Calculated properties

| formula | case | theory | remark | result |
|---|---|---|---|---|
| the gas-phase protolysis Ru(EtCp)2 + HI → Ru(EtCp)I + EtCpH | EtCpH: 1-ethylcyclopentadiene | PW6B95-D3(BJ)//ωB97X-D3(BJ) | the same calculation in ωB97M-V missed its lab check on transition metals' reaction enthalpies | ΔH<sub>r</sub>(T = 298 K) 168.4 kJ mol⁻¹ |
| the gas-phase reaction TaF3 → TaF2 + F | - | rev-vdW-DF2//PBE0-D3(BJ) | a ground state's spin is unsure | ΔH<sub>r</sub>(T = 298 K) 664.0 kJ mol⁻¹ |
| gas-phase protolysis RhCp(CO)2 + HI → RhI(CO)2 + CpH | - | r2SCAN-D4//ωB97X-D3(BJ) | the same calculation in ωB97M-V missed its lab check on transition metals' reaction enthalpies | ΔH<sub>r</sub>(T = 298 K) 70.7 kJ mol⁻¹ |
| gas-phase reaction cyclo[CH(SiCl3)CHCHCHCH] → Cp + SiCl3 | - | PBE0-D3(BJ) | not checked against measurements | ΔH<sub>r</sub>(T = 298 K) 302.2 kJ mol⁻¹; ΔS at 298 K and 1 bar 194 J/(mol K) |
| gas-phase reaction CoCp(CO) + Si(OH)(NH2)3 → CoH(OSi(NH2)3)Cp(CO) | second reactant: a molecular model of a silanol on nitride; surface modeled: silicon nitride | PW6B95-D3(BJ)//ωB97X-D3(BJ) | not checked against measurements | ΔH<sub>r</sub>(T = 298 K) 48.5 kJ mol⁻¹ |
| gas-phase abstraction Ru(EtCp)(dmpd) + H → Ru(cyclo[C(CHCH3)CHCHCHCH])(dmpd) + H2 | dmpd: 2,4-dimethylpentadienyl | r2SCAN-D4//ωB97X-D3(BJ) | the same calculation in ωB97M-V missed its lab check on transition metals' reaction enthalpies | ΔH<sub>r</sub>(T = 298 K) -77.9 kJ mol⁻¹ |
| gas-phase reaction Al(CH3CH(CH3)O)(C2H5)2 → AlH(CH3CH(CH3)O)(C2H5) + C2H4 | - | CCSD(T)//PBE0-D3(BJ) | the same calculation in ωB97M-V missed its lab check | ΔH<sub>r</sub>(T = 298 K) 115.2 kJ mol⁻¹ |
| gas-phase reaction Ga(NEtMe)3 → Ga(NHMe)(NEtMe)2 + C2H4 | - | ωB97M-V//PBE0-D3(BJ) | not checked against measurements | 298 K reaction enthalpy 77.5 kJ mol⁻¹; Gibbs free energy of reaction at 298 K and 1 bar 25 kJ mol⁻¹; Gibbs free energy of reaction at 500 K and 1 bar -11 kJ mol⁻¹; Gibbs free energy of reaction at 700 K and 1 bar -47 kJ mol⁻¹ |
| gas-phase reaction AlH2(dmap) → AlH2(CH3NCH2CH(CH3)O) + CH3 | dmap: 1-dimethylamino-2-propoxide | CCSD(T)//PBE0-D3(BJ) | not checked against measurements | ΔH<sub>r</sub>(T = 298 K) 331.3 kJ mol⁻¹ |
| gas-phase reaction Zn(NEt2)2 → Zn(NHEt)(NEt2) + C2H4 | - | ωB97M-V//PBE0-D3(BJ) | not checked against measurements | 298 K reaction enthalpy 82.9 kJ mol⁻¹; Gibbs free energy of reaction at 298 K and 1 bar 30 kJ mol⁻¹; Gibbs free energy of reaction at 500 K and 1 bar -8 kJ mol⁻¹; Gibbs free energy of reaction at 700 K and 1 bar -45 kJ mol⁻¹ |
| the gas-phase protolysis Ru(EtCp)(dmpd) + HCOOH → Ru(EtCp)(HCOO) + Hdmpd | Hdmpd: 2,4-dimethyl-1,3-pentadiene, dmpd: 2,4-dimethylpentadienyl | PW6B95-D3(BJ)//ωB97X-D3(BJ) | the same calculation in ωB97M-V missed its lab check on transition metals' reaction enthalpies | ΔH<sub>r</sub>(T = 298 K) 107.9 kJ mol⁻¹ |
| gas-phase reaction SbH2(iPr) → SbH + C3H8 | - | ωB97M-V//PBE0-D3(BJ) | not checked against measurements | 298 K reaction enthalpy 61.3 kJ mol⁻¹; Gibbs free energy of reaction at 298 K and 1 bar 22 kJ mol⁻¹; Gibbs free energy of reaction at 500 K and 1 bar -4 kJ mol⁻¹; Gibbs free energy of reaction at 700 K and 1 bar -30 kJ mol⁻¹ |
| gas-phase reaction Co(iPr-amd)2 → Co(iPr-amd)(CH3) + CH3CH(CH3)NC(CH3)NCHCH3 | iPr-amd: N,N'-diisopropylacetamidinate | r2SCAN+rVV10//PBE0-D3(BJ) | not checked against measurements | ΔH<sub>r</sub>(T = 298 K) 245.9 kJ mol⁻¹ |
| gas-phase reaction SeCl2 + H2O → SeCl(OH) + HCl | - | ωB97M-V//PBE0-D3(BJ) | not checked against measurements | 298 K reaction enthalpy 34.1 kJ mol⁻¹; Gibbs free energy of reaction at 298 K and 1 bar 34 kJ mol⁻¹; Gibbs free energy of reaction at 500 K and 1 bar 33 kJ mol⁻¹; Gibbs free energy of reaction at 700 K and 1 bar 32 kJ mol⁻¹ |
| gas-phase reaction CH3N(CH3)CHCH2 → CH3NCHCH2 + CH3 | - | rev-vdW-DF2//PBE0-D3(BJ) | - | ΔH<sub>r</sub>(T = 298 K) 283.5 kJ mol⁻¹ |
| the gas-phase reaction cyclo[CH2CH2CH2CH2CH2CH2] → cyclo[CH2CH2CH2CH2CH2CH] + H | - | optB88-vdW//PBE0-D3(BJ) | - | ΔH<sub>r</sub>(T = 298 K) 402.0 kJ mol⁻¹ |
| the gas-phase abstraction MoOCl4 + H → MoOCl3 + HCl | - | r2SCAN-D4//ωB97X-D3(BJ) | the same calculation in ωB97M-V missed its lab check on transition metals' reaction enthalpies | ΔH<sub>r</sub>(T = 298 K) -194.6 kJ mol⁻¹ |
| the gas-phase ligand exchange Cu(acac)2 + SiH2Cl2 → Cu(acac)Cl + SiH2ClOC(CH3)(CHC(CH3)(O)) | acac: acetylacetonate | PW6B95-D3(BJ)//ωB97X-D3(BJ) | not checked against measurements | ΔH<sub>r</sub>(T = 298 K) 28.0 kJ mol⁻¹ |
| gas-phase reaction Al(CH3CH(CH3)O)(CH3)2 + Si(O)(OSiH3)3 → Al(CH3C(CH3)O)(CH3)2 + Si(OH)(OSiH3)3 | second reactant: a molecular model of a non-bridging oxygen, which is an Si-O radical; surface modeled: silica | CCSD(T)//ωB97X-D3(BJ) | not checked against measurements; the pair has a much lower bound form, so the molecule may stay on the site instead | ΔH<sub>r</sub>(T = 298 K) -124.9 kJ mol⁻¹ |
| gas-phase reaction Rh(C2H4)2Cp → Rh(C2H4)2 + Cp | - | r2SCAN-D4//PBE0-D3(BJ) | not checked against measurements | ΔH<sub>r</sub>(T = 298 K) 336.1 kJ mol⁻¹ |
| gas-phase reaction MoCpEt(CO)3 + SiH4 → MoCpH(CO)3 + SiH3Et | - | r2SCAN-D4//PBE0-D3(BJ) | not checked against measurements | 298 K reaction enthalpy -72.0 kJ mol⁻¹ |
| the gas-phase reaction GeH3(NEtMe) → GeH2 + HNEtMe | - | r2SCAN-D4//PBE0-D3(BJ) | not checked against measurements | 298 K reaction enthalpy 158.4 kJ mol⁻¹ |
| gas-phase reaction Al(CH3CH(CH3)O)(N(CH3)2)2 → AlH(CH3CH(CH3)O)(N(CH3)2) + CH3NCH2 | - | rev-vdW-DF2//PBE0-D3(BJ) | not checked against measurements | ΔH<sub>r</sub>(T = 298 K) 149.6 kJ mol⁻¹ |
| formation of MoO(OH)Br<sub>2</sub>Cl from MoO<sub>2</sub>Br<sub>2</sub> and HCl via gas-phase addition | - | ωB97M-V//ωB97X-D3(BJ) | not checked against measurements | ΔH<sub>r</sub>(T = 298 K) 11.5 kJ mol⁻¹; ΔG<sub>rxn</sub> (100 °C, 1 bar) 61.4 kJ mol⁻¹; ΔG<sub>rxn</sub> (200 °C, 1 bar) 74.9 kJ mol⁻¹; ΔG<sub>rxn</sub> (300 °C, 1 bar) 88.3 kJ mol⁻¹; ΔG<sub>rxn</sub> (400 °C, 1 bar) 101.6 kJ mol⁻¹ |